Calculated properties

thermal ALD of MoSi2 on Mo/Si-terminated tetragonal MoSi2(110) from Mo((CH3)3CN)2(N(CH3)2)2, then Si3H8, doses: 10 Pa for 2 s then 100 Pa for 10 s, with 5 s purges
functional: a mean-field microkinetic model on r2SCAN+rVV10//rev-vdW-DF2 (worse than guessing on published processes)
remark: this model missed its lab check; growth from the precursor alone may be false; the model has no sink for the precursor's carbon, so any that stays limits growth; saturation is unsure, as dense layers rebuild the surface; no growth of MoSi2, with solid Si3N4 favoured; that may be false, as this functional puts deposition too far uphill
net Mo gain per ALD cycle at a substrate temperature of 100 °C: 0.00 atoms/nm²
net Si gain per ALD cycle at a substrate temperature of 100 °C: 0.00 atoms/nm²
net Mo gain per ALD cycle at a substrate temperature of 200 °C: 0.00 atoms/nm²
net Si gain per ALD cycle at a substrate temperature of 200 °C: 0.00 atoms/nm²
net Mo gain per ALD cycle at a substrate temperature of 300 °C: 0.00 atoms/nm²
net Si gain per ALD cycle at a substrate temperature of 300 °C: 0.00 atoms/nm²